First-principles data

rhombohedral MgAu₂PbSn₂ (R3m, No. 160), (112̄0) slab, d_slab = 9.2 Å by MACE-MPA-0 (machine-learned potential) -> surface formation energy 0.5 J/m2
orthorhombic FeSeS (Pmn2₁, No. 31), (100) slab, d_slab = 5.2 Å by DFT-PBE (remark: doubtful: it includes the strain energy of another functional's geometry) -> surface formation energy 1.3 J/m2
2H-CuScO2 (P63/mmc), (11-20) surface, 4.9 Å film by DFT-PBE -> surface formation energy 1.1 J/m2
orthorhombic Ta₂VC₃ (Immm, No. 71), (001) slab, d_slab = 18.5 Å by DFT (r2SCAN) (remark: doubtful: it includes the strain energy of another functional's geometry) -> surface formation energy 3.6 J/m2
tetragonal ordered Si₀.₅Sn₀.₂₅Ge₀.₂₅ (P4/mmm, No. 123), (110) slab, d_slab = 13.6 Å by DFT (r2SCAN) (remark: doubtful: it includes the strain energy of another functional's geometry) -> surface formation energy 0.4 J/m2
fluorite-type CoSi2 (Fm-3m), (111) surface, 12.3 Å film by PET-MAD-S 1.6 (machine-learned potential) -> surface formation energy 1.5 J/m2
orthorhombic Nb₂WCN₂ (Amm2, No. 38), (010) slab, d_slab = 17.7 Å by DFT-PBE -> surface formation energy 2.9 J/m2
orthorhombic sodium nitrite (Imm2, No. 44), (100) slab, d_slab = 7.1 Å by DFT (r2SCAN) -> surface formation energy 0.3 J/m2
zinc-blende InP (F-43m), (110) surface, 8.3 Å film by DFT-PBE (remark: doubtful: it includes the strain energy of another functional's geometry) -> surface formation energy 0.6 J/m2; vs observed: surface energy 0.86 J/m² (single crystal, (110) face, indentation bend fracture)
monoclinic Si₄C₃Ge (Cm, No. 8), (010) slab, d_slab = 4.8 Å by DFT-PBEsol (remark: doubtful: it includes the strain energy of another functional's geometry) -> surface formation energy 1.5 J/m2
monoclinic ordered Sn₀.₅Ge₀.₅Te (Cm, No. 8), (010) slab, d_slab = 6.4 Å by SevenNet-l3i5 (machine-learned potential) -> surface formation energy 0.3 J/m2
Cs5Sr2BiSb2 (I4mm), (100) surface, 9.0 Å film by DFT-PBE (remark: doubtful: the cells may differ in a second way, such as a distortion that only some of them made, so their differences needn't come from the stated change) -> surface formation energy 0.2 J/m2
tetragonal Ru₂ZnSi (P4/mmm, No. 123), (110) slab, d_slab = 8.2 Å by DFT-PBE (remark: doubtful: it includes the strain energy of another functional's geometry) -> surface formation energy 1.8 J/m2
tetragonal Ni₃Cu₂Al₅ (P4/mmm, No. 123), (110) slab, d_slab = 8.3 Å by WC (remark: doubtful: it includes the strain energy of another functional's geometry) -> surface formation energy 1.7 J/m2
TaWGe2Si2 (C2/m), (100) surface, 12.3 Å film by MACE-MPA-0 (machine-learned potential) -> surface formation energy 1.5 J/m2
tetragonal yttrium chromate(V) (I4₁/a, No. 88), (001) slab, d_slab = 8.4 Å by DFT-PBEsol -> surface formation energy 0.7 J/m2
WMoGeSi3 (Amm2), (010) surface, 6.9 Å film by DFT-PBE -> surface formation energy 2.0 J/m2
wurtzite gallium nitride, (101̄0) slab, d_slab = 8.4 Å by DFT-PBEsol (remark: doubtful: it includes the strain energy of another functional's geometry) -> surface formation energy 1.7 J/m2
α-quartz silica, (0001) slab, d_slab = 9.1 Å by DFT-PBEsol -> surface formation energy 2.4 J/m2; vs observed: SiO2 (quartz, P3121): mean surface energy 0.78 J/m² (powder)
cubic SrF2 (Fm-3m), (311) surface, 5.3 Å film by DFT-PBEsol -> surface formation energy 1.1 J/m2; vs observed: SrF2 (fluorite, Fm-3m): surface energy 0.356 J/m² (controlled cleavage)
β-silicon nitride, (0001) slab, d_slab = 4.3 Å by PBEsol+D3(BJ) (remark: doubtful: it includes the strain energy of another functional's geometry) -> surface formation energy 3.5 J/m2; vs observed: Si3N4 (phase not stated): mean surface energy 1.8 J/m² (powder, clean, not oxidised)
orthorhombic Ta₂WMo₂ (Fmmm, No. 69), (010) slab, d_slab = 6.9 Å by DFT (r2SCAN) -> surface formation energy 3.0 J/m2
tetragonal ordered CdS₀.₅Se₀.₅ (P4/mmm, No. 123), (110) slab, d_slab = 11.1 Å by r2SCAN+rVV10 (remark: doubtful: it includes the strain energy of another functional's geometry) -> surface formation energy 0.5 J/m2
tetragonal LiAgCl₂ (P4/mmm, No. 123), (110) slab, d_slab = 13.3 Å by MS2 (remark: doubtful: it includes the strain energy of another functional's geometry) -> surface formation energy 0.1 J/m2